Computed values

- Al2 Cu1 Li1 Se1 Te3 (space group P1, no. 1): MS2 (remark: doubtful: it includes the strain energy of another functional's geometry) formation energy referenced to the C2 phases of Cu₂Al₂SeTe₃ and Li₂Al₂SeTe₃ 9.109 meV/atom